DFT results

Calculations on a Ca substitutional on Cd (Ca_Cd) in CdH2O2 [#164] (1 in every 9 substituted) with rSCAN (remark: doubtful: it includes the strain energy of another functional's geometry) yield a substitution energy of -4.36 eV. Calculations on a Bi substitutional on Sn (Bi_Sn) in rock-salt tin antimonide [#225] (1 in every 16 substituted) with PBEsol (remark: doubtful) yield a substitution energy of 0.12 eV. Calculations on a Ga substitutional on Si (Ga_Si) (site 3 of 3) in GeSi3 [#51] (1 in every 24 substituted) with PET-OMat-S (machine-learned potential) yield a substitution energy of 0.39 eV. Calculations on a Se substitutional on F (Se_F) in PbFCl [#59] (-2% (100) epitaxial strain, dopant fraction 1/8) with PBEsol yield a substitution energy of 5.44 eV. With PBE, we obtain for a Co substitutional on Ga (Co_Ga) in Sc3GaN4 [#166] (1 in every 4 substituted) a substitution energy of 0.74 eV. Calculations on a P substitutional on Si (P_Si) (next to 1 C) in Si4CGe3 [#160] (1 in every 16 substituted) with MACE-MPA-0 (machine-learned potential) yield a substitution energy of -0.19 eV. With MACE-MPA-0 (machine-learned potential), we obtain for a Ga substitutional on Si (Ga_Si) in WSiC2 [#160] (1 in every 7 substituted) a substitution energy of 1.32 eV. Calculations on a B substitutional on Si (B_Si) (site 2 of 2) in GeSi3O8 [#81] (1 in every 6 substituted) with MACE-MPA-0 (machine-learned potential) yield a substitution energy of 3.79 eV.